Computed values

SrLa2SbN (P4/mmm, tetragonal) by r2SCAN+rVV10 -> free-carrier plasma energy without interband screening 4.39 eV, lowest-energy plasmon 10.86 eV, solar absorptivity of the opaque material 53 %, fraction of daylight transmitted by a 10-nm-thick film 78 %, width of the energy range where the principal components of Re ε differ in sign 0.00 eV, interband ε_2 averaged over 800–2500 nm 13
Sc2Rh2Ga3 (C2/m, monoclinic) by r²SCAN -> free-carrier plasma energy without interband screening 3.98 eV, minimum Drude plasma frequency over polarization directions 3.48 eV, lowest-energy plasmon 14.92 eV, localised surface plasmon Q factor (−ε_1/ε_2) for 633 nm light 0.09, solar absorptivity of the opaque material 43 %, fraction of daylight transmitted by a 10-nm-thick film 31 %
Sr2Pd4SnGe3 (P-4m2, tetragonal) by r²SCAN -> free-carrier plasma energy without interband screening 4.85 eV, minimum Drude plasma frequency over polarization directions 2.81 eV, lowest-energy plasmon 12.63 eV, localised surface plasmon Q factor (−ε_1/ε_2) for 633 nm light 1.1, solar absorptivity of the opaque material 32 %, fraction of daylight transmitted by a 10-nm-thick film 43 %
Pd8AuGa2 (C2/m, monoclinic) by r²SCAN -> free-carrier plasma energy without interband screening 4.66 eV, minimum Drude plasma frequency over polarization directions 4.17 eV, localised surface plasmon Q factor (−ε_1/ε_2) for 633 nm light 0.50, solar absorptivity of the opaque material 34 %, fraction of daylight transmitted by a 10-nm-thick film 27 %, width of the energy range where the principal components of Re ε differ in sign 0.00 eV
CaNi9Si2 (I41/amd, tetragonal) by r²SCAN -> free-carrier plasma energy without interband screening 3.03 eV, minimum Drude plasma frequency over polarization directions 2.84 eV, lowest-energy plasmon 15.57 eV, localised surface plasmon Q factor (−ε_1/ε_2) for 633 nm light 0.35, solar absorptivity of the opaque material 34 %, fraction of daylight transmitted by a 10-nm-thick film 21 %
Zr2Ga3Al3 (Pmmm, orthorhombic) by r²SCAN -> free-carrier plasma energy without interband screening 6.38 eV, minimum Drude plasma frequency over polarization directions 6.08 eV, lowest-energy plasmon 15.58 eV, localised surface plasmon Q factor (−ε_1/ε_2) for 633 nm light 0.17, solar absorptivity of the opaque material 35 %, fraction of daylight transmitted by a 10-nm-thick film 29 %
Ni3Cu2Si2 (R-3m) by r²SCAN -> free-carrier plasma energy without interband screening 5.70 eV, minimum Drude plasma frequency over polarization directions 4.30 eV, lowest-energy plasmon 17.94 eV, localised surface plasmon Q factor (−ε_1/ε_2) for 633 nm light 0.14, solar absorptivity of the opaque material 39 %, fraction of daylight transmitted by a 10-nm-thick film 33 %
Ag2Br2F (Pnma, orthorhombic) by r²SCAN -> free-carrier plasma energy without interband screening 1.80 eV, minimum Drude plasma frequency over polarization directions 0.92 eV, lowest-energy plasmon 2.42 eV, extent of the optically clear region above the plasmon energy 1.79 eV, localised surface plasmon Q factor (−ε_1/ε_2) for 633 nm light 0.13, solar absorptivity of the opaque material 62 %